Computed values

According to r2SCAN+rVV10, CeTh₃O₈ (space group R3̄m, No. 166) has a formation energy of -4.12 eV per atom.

According to r2SCAN, CrNi₁₂Si₃ (space group P4/mmm, No. 123) has a formation energy of -0.31 eV per atom.

At the r2SCAN level, Nd₆IrO₁₂ (space group R3̄, No. 148) shows a formation energy of -3.09 eV per atom.

According to r2SCAN+U, CrSnSbO₆ (space group P4₂nm, No. 102) has a formation energy of -1.99 eV per atom.

At the r2SCAN level, TlPt₂S₃ (space group P3̄m1, No. 164) shows a formation energy of -0.55 eV per atom.

At the r2SCAN level, BaMgZn₂ (space group Pnma, No. 62) shows a formation energy of -0.16 eV per atom.

At the r2SCANh level, Ba₂CdTeO₆ (space group R3̄, No. 148) shows a formation energy of -2.17 eV per atom.

According to r2SCAN, Y3Pd2Au3 (space group P-62m) has a formation energy of -0.92 eV per atom.

According to r2SCAN, LaCoN₃ (space group P2₁/c, No. 14) has a formation energy of -0.57 eV per atom.

At the r2SCAN+rVV10 level, Ga₄SnAs₂Se (space group I4̄2m, No. 121) shows a formation energy of -0.33 eV per atom.

At the r2SCAN level, LiMgZr (space group P4/nmm, No. 129) shows a formation energy of -0.02 eV per atom.

According to r2SCAN, NdZnGa3 (space group I-4m2) has a formation energy of -0.54 eV per atom.